{"formula": "Sn2SSe", "sg": "Pmn21", "case": "+1% uniaxial strain along [001]", "xc": "rev-vdW-DF2", "longest distance from S to its first shell of neighbours [Å]": 2.707, "mean transverse strain [%]": -0.297}
{"formula": "TiSnS2Se2", "sg": "C2/m", "case": "+2% axial strain in the [010] direction", "xc": "PBE+D3(BJ)", "longest distance from S to its first shell of neighbours [Å]": 2.620, "mean transverse strain [%]": -0.707}
{"formula": "CaFeOS", "sg": "Cmc2_1", "xc": "GGA-PBE", "longest distance from S to its first shell of neighbours [Å]": 2.341}
{"formula": "WSSe", "sg": "Pm", "case": "-3.6% isotropic strain within the (001) plane", "xc": "PBE+D3(BJ)", "longest distance from S to its first shell of neighbours [Å]": 2.396, "strain normal to the (001) plane [%]": 1.360}
{"formula": "Cd3ZnS2Se2", "sg": "Pm", "case": "+1.2% isotropic strain within the (001) plane", "xc": "GGA-PBEsol", "longest distance from S to its first shell of neighbours [Å]": 2.562, "strain normal to the (001) plane [%]": -1.022}
{"formula": "TaMo3S5Se3", "sg": "Pm", "case": "+1.5% axial strain in the [001] direction", "xc": "PBE+D3(BJ)", "longest distance from S to its first shell of neighbours [Å]": 2.439, "mean transverse strain [%]": -0.062}
{"formula": "divanadium pentasulfide (V2S5)", "sg": "Cmmm", "case": "at 0.5 GPa", "xc": "GGA-PBE", "longest distance from S to its first shell of neighbours [Å]": 2.421, "change in volume [%]": -0.693}
{"formula": "Mo3WS8", "sg": "Imm2", "case": "-1% isotropic strain within the (010) plane", "xc": "r2SCAN+D3(BJ)", "longest distance from S to its first shell of neighbours [Å]": 2.400, "strain normal to the (010) plane [%]": 0.385}
{"formula": "TiSn3S4Se4", "sg": "C2/m", "case": "+2% biaxial strain in the (010) plane", "xc": "r²SCAN", "longest distance from S to its first shell of neighbours [Å]": 2.607, "strain normal to the (010) plane [%]": -1.035}
{"formula": "CdZnSSe", "sg": "Pmm2", "case": "+1.6% isotropic strain within the (001) plane", "xc": "GGA-PBE", "longest distance from S to its first shell of neighbours [Å]": 2.575, "strain normal to the (001) plane [%]": -2.016}
{"formula": "Ta2S5", "sg": "Cmmm", "case": "at 3 GPa", "xc": "r²SCAN", "longest distance from S to its first shell of neighbours [Å]": 2.513, "change in volume [%]": -3.906}
{"formula": "NaLi2Bi3S6", "sg": "C2/m", "case": "+1.5% isotropic strain within the (010) plane", "xc": "GGA-PBE", "longest distance from S to its first shell of neighbours [Å]": 2.925, "strain normal to the (010) plane [%]": -0.799}
{"formula": "LiFeS2", "sg": "C2/m", "case": "-1.5% isotropic strain within the (001) plane", "xc": "GGA-PBEsol", "longest distance from S to its first shell of neighbours [Å]": 2.528, "strain normal to the (001) plane [%]": 1.382}
{"formula": "NbSnS4", "sg": "C2/m", "case": "+1.6% biaxial strain in the (100) plane", "xc": "PBE+D3(BJ)", "longest distance from S to its first shell of neighbours [Å]": 2.659, "strain normal to the (100) plane [%]": -1.392}
{"formula": "Ag2S", "sg": "Cmcm", "case": "-2.4% biaxial strain in the (001) plane", "xc": "GGA-PBEsol", "longest distance from S to its first shell of neighbours [Å]": 2.567}
{"formula": "La4TeS3O4", "sg": "Cm", "case": "-0.5% isotropic strain within the (100) plane", "xc": "GGA-PBE", "longest distance from S to its first shell of neighbours [Å]": 2.435, "strain normal to the (100) plane [%]": 0.390}
{"formula": "HgZn3S3Te", "sg": "Cm", "case": "+1.5% axial strain in the [001] direction", "xc": "GGA-PBEsol", "longest distance from S to its first shell of neighbours [Å]": 2.532, "mean transverse strain [%]": -0.432}
{"formula": "CdAlS2Cl", "sg": "P2/m", "case": "at 1.5 GPa", "xc": "r²SCAN", "longest distance from S to its first shell of neighbours [Å]": 2.513, "change in volume [%]": -3.154}
{"formula": "InGaS3", "sg": "Cm", "case": "-0.75% isotropic strain within the (010) plane", "xc": "DFT-LDA", "longest distance from S to its first shell of neighbours [Å]": 2.669, "strain normal to the (010) plane [%]": 0.475}
{"formula": "Ge4SSe2Te", "sg": "Pm", "case": "-1% axial strain in the [100] direction", "xc": "rev-vdW-DF2", "longest distance from S to its first shell of neighbours [Å]": 2.521, "mean transverse strain [%]": 0.322}
{"formula": "BiInS2Te", "sg": "Imm2", "case": "at 1 GPa", "xc": "GGA-PBE", "longest distance from S to its first shell of neighbours [Å]": 2.671, "change in volume [%]": -13.36}
{"formula": "Rb2PtS2", "sg": "Immm", "xc": "GGA-PBE", "longest distance from S to its first shell of neighbours [Å]": 2.394}
{"formula": "SnSSe", "sg": "C2/m", "case": "-0.5% axial strain in the [010] direction", "xc": "PBE+D3(BJ)", "longest distance from S to its first shell of neighbours [Å]": 2.608, "mean transverse strain [%]": 0.152}
{"formula": "Zn6S2Se3Te", "sg": "Cm", "case": "-3.6% axial strain in the [010] direction", "xc": "GGA-PBEsol", "longest distance from S to its first shell of neighbours [Å]": 2.338, "mean transverse strain [%]": 1.062}